Simulation summary

At the r2SCAN level, Pd9Ga2Te (P4/mmm) shows an absorption of a small sphere in water (400 to 700 nm) of 12 μm²/μm³ and an absorption of a small sphere in water (700 to 1350 nm) of 3.1 μm²/μm³.